{"formula": "Li3RhO4", "sg": "Cmmm", "case": "+2% equibiaxial strain in (010)", "xc": "DFT-r2SCAN", "highest Gamma-point phonon wavenumber of the calculated cell [1/cm]": 683.0, "largest atomic spin magnetic moment [Bohr magnetons]": 0.938, "E_strain [meV per atom]": 3.720, "average in-plane stress (tensile positive) [GPa]": 3.263}
{"formula": "Hg2WO4", "sg": "C2/c", "xc": "DFT-r2SCAN", "highest Gamma-point phonon wavenumber of the calculated cell [1/cm]": 908.8}
{"formula": "Cd8S2Te3Se3", "sg": "P1", "xc": "DFT-PBEsol", "highest Gamma-point phonon wavenumber of the calculated cell [1/cm]": 266.2, "mixing energy relative to Cd4SSe3 and Cd4STe3 in the Pmn21 structure [meV per atom]": 5.188, "orientationally averaged effective hole mass (harmonic average) [m_e]": 0.196}
{"formula": "Na3TaSeS3", "sg": "Cm", "xc": "DFT-r2SCAN", "highest Gamma-point phonon wavenumber of the calculated cell [1/cm]": 429.5, "mixing energy relative to Na3TaS4 and Na3TaSe4 in the I-42m structure [meV per atom]": 0.066}
{"formula": "TiAsPO6F2", "sg": "P3m1", "xc": "SevenNet-l3i5+D3(BJ) (machine-learned potential)", "highest Gamma-point phonon wavenumber of the calculated cell [1/cm]": 1070}
{"formula": "SrAlSiO4F", "sg": "C2/c", "xc": "r2SCAN+D3(BJ)-ATM", "highest Gamma-point phonon wavenumber of the calculated cell [1/cm]": 948.1}
{"formula": "InGaAlBSb4", "sg": "P222", "xc": "DFT-r2SCAN", "highest Gamma-point phonon wavenumber of the calculated cell [1/cm]": 456.0, "mixing energy relative to Ga2AlBSb4 and In2AlBSb4 in the P-42m structure [meV per atom]": 9.973}
{"formula": "KLi2AsS4", "sg": "I-42m", "xc": "DFT-r2SCAN", "highest Gamma-point phonon wavenumber of the calculated cell [1/cm]": 412.1}
{"formula": "LiScSnPbO6", "sg": "R3", "xc": "DFT-r2SCAN", "highest Gamma-point phonon wavenumber of the calculated cell [1/cm]": 638.3, "mixing energy relative to LiScPb2O6 and LiScSn2O6 in the R3 structure [meV per atom]": 4.314}
{"formula": "Ni3Ga", "sg": "Pm-3m", "xc": "DFT-HSE06", "remark": "doubtful", "highest Gamma-point phonon wavenumber of the calculated cell [1/cm]": 289.4}
{"formula": "ZnGa2SeS3", "sg": "Cm", "xc": "DFT-HSE06", "highest Gamma-point phonon wavenumber of the calculated cell [1/cm]": 353.9, "mixing energy relative to ZnGa2Se4 and ZnGa2S4 in the I-42m structure [meV per atom]": 4.157}
{"formula": "NaLi3B2F10", "sg": "C2/m", "xc": "DFT-r2SCAN", "highest Gamma-point phonon wavenumber of the calculated cell [1/cm]": 1096}
{"formula": "In3AlAsP3", "sg": "Pmm2", "xc": "PET-OMAD-S (machine-learned potential)", "highest Gamma-point phonon wavenumber of the calculated cell [1/cm]": 398.2, "mixing energy relative to In3AlP4 and In3AlAs4 in the Pmm2 structure [meV per atom]": 4.205}
{"formula": "AgInGa4S4Se4", "sg": "P-42m", "xc": "DFT-HSE06", "highest Gamma-point phonon wavenumber of the calculated cell [1/cm]": 355.8, "mixing energy relative to AgIn5S4Se4 and AgGa5S4Se4 in the P-42m structure [meV per atom]": 9.789}
{"formula": "Mg2TeS", "sg": "Cm", "xc": "DFT (LDA)", "highest Gamma-point phonon wavenumber of the calculated cell [1/cm]": 333.9, "mixing energy relative to MgTe and MgS in the P63mc structure [meV per atom]": 45.73}
{"formula": "Ca2Cu4SeS3", "sg": "Cm", "xc": "DFT-HSE06", "highest Gamma-point phonon wavenumber of the calculated cell [1/cm]": 288.3, "mixing energy relative to CaCu2S2 and CaCu2Se2 in the P-3m1 structure [meV per atom]": 5.788}
{"formula": "Hf2Te2SeS7", "sg": "P1", "xc": "HSE06+D3(BJ)", "highest Gamma-point phonon wavenumber of the calculated cell [1/cm]": 334.2, "mixing energy relative to HfTeSe4 and HfTeS4 in the C2/m structure [meV per atom]": -5.322}
{"formula": "antiperovskite Sr3SnO", "xc": "DFT (LDA)", "highest Gamma-point phonon wavenumber of the calculated cell [1/cm]": 263.4}
{"formula": "V2O5", "sg": "P-1", "case": "pressurized to 3 GPa", "xc": "DFT-r2SCAN", "highest Gamma-point phonon wavenumber of the calculated cell [1/cm]": 1025}
{"formula": "Cs2Na3LiF6", "sg": "C2", "xc": "r2SCAN+D3(BJ)-ATM", "highest Gamma-point phonon wavenumber of the calculated cell [1/cm]": 423.2, "mixing energy relative to CsNa2F3 and CsLi2F3 in the Immm structure [meV per atom]": 6.454}
{"formula": "Nb2O5", "sg": "Pmmn", "xc": "MACE-MPA-0+D3(BJ) (machine-learned potential)", "highest Gamma-point phonon wavenumber of the calculated cell [1/cm]": 946.0}
{"formula": "Cu2SO", "sg": "Fmmm", "xc": "DFT-r2SCAN", "remark": "doubtful", "highest Gamma-point phonon wavenumber of the calculated cell [1/cm]": 451.8}
{"formula": "Mn3PtC", "sg": "P-4m2", "case": "same cell size and shape as Mn3PtN", "xc": "SevenNet-0 (machine-learned potential)", "remark": "doubtful", "highest Gamma-point phonon wavenumber of the calculated cell [1/cm]": 550.8}
{"formula": "NiPtAl4", "sg": "P4/mmm", "xc": "DFT-r2SCAN", "remark": "doubtful", "highest Gamma-point phonon wavenumber of the calculated cell [1/cm]": 360.7}
{"formula": "1T-PdSe2", "sg": "P-3m1", "xc": "PET-OMAD-S (machine-learned potential)", "remark": "doubtful: it relaxed to a cell whose proportions differ from the given one's by over 8%", "highest Gamma-point phonon wavenumber of the calculated cell [1/cm]": 225.2}
{"formula": "Cd2SiGeN4", "sg": "I-4", "xc": "DFT (LDA)", "highest Gamma-point phonon wavenumber of the calculated cell [1/cm]": 842.3, "mixing energy relative to CdGeN2 and CdSiN2 in the I-42d structure [meV per atom]": 4.899}
{"formula": "Sr2Ag2S2Se", "sg": "C2/m", "xc": "DFT-r2SCAN", "highest Gamma-point phonon wavenumber of the calculated cell [1/cm]": 251.2}
{"formula": "AlInGa2P3As", "sg": "Cm", "xc": "GAM", "highest Gamma-point phonon wavenumber of the calculated cell [1/cm]": 417.1, "mixing energy relative to In2Ga2P3As and Al2Ga2P3As in the Fmm2 structure [meV per atom]": -0.285}
{"formula": "zinc-blende GaP", "xc": "DFT-r2SCAN", "highest Gamma-point phonon wavenumber of the calculated cell [1/cm]": 359.6}
{"formula": "ZrMnCoSi", "sg": "F-43m", "xc": "MACE-MPA-0 (machine-learned potential)", "highest Gamma-point phonon wavenumber of the calculated cell [1/cm]": 330.7}
{"formula": "Hf2PdAu3", "sg": "P4mm", "xc": "PET-OMat-S (machine-learned potential)", "highest Gamma-point phonon wavenumber of the calculated cell [1/cm]": 162.8}
{"formula": "Se2PtS6", "sg": "C2/m", "xc": "PET-OMat-S+D3(BJ) (machine-learned potential)", "highest Gamma-point phonon wavenumber of the calculated cell [1/cm]": 334.2}